{"formula": "m-HfO2", "case": "substitutional silicon impurity at the hafnium site (Si_Hf), net magnetization 1 μB (q = +1), 0 μB (q = 0)", "xc": "DD-r2SCAN", "remark": "the host also self-traps holes; from an extrapolated curve; such barriers missed their lab check, and real ones can be far lower", "classical capture barrier from the configuration-coordinate curves (hole capture at charge 0) [eV]": 0.00, "Marcus capture barrier (hole capture at charge 0) [eV]": 0.02}
{"formula": "β-Si3N4", "sg": "P63/m", "case": "substitutional iridium impurity at the silicon site (Ir_Si), net magnetization 1 μB (q = 0), 2 μB (q = -1)", "xc": "HISS", "remark": "the spin is unsure; from an extrapolated curve; such barriers missed their lab check, and real ones can be far lower", "classical capture barrier from the configuration-coordinate curves (hole capture at charge -1) [eV]": 1.60}